Calculated properties

- rhombohedral Bi2Te3, ruthenium substitutional on bismuth: DD-RSH-CAM distance from the Ru atom to its nearest neighbour, Te (charge 0) 2.71 Å, displacement of the Ru atom from the lattice site (charge 0) 0.32 Å, distance from the Ru atom to its nearest neighbour, Te (charge -1) 2.68 Å, displacement of the Ru atom from the lattice site (charge -1) 0.31 Å